First-principles data

Compound, Space group, System, Functional, Remark, Change in the rigid work of separation per P atom (from the pure crystal's) [eV], "Peak traction (in rigid separation, estimated at r2SCAN's peak opening) [GPa]", "Relative change in the peak traction (from the pure crystal's, estimated at r2SCAN's peak opening) [%]"
CoSi2, No. 225, "(111) cleavage through a layer of substitutional P on Si sites, fluorite-type structure, 2.05 P per nm² or 1 per 4 primitive cells of the plane, neutral cell, cut between atomic planes 1.53 Å apart, with Si outermost on both sides", RPBE on rescaled r2SCAN geometries, not checked against measurements, -0.91, 23.8, -5.3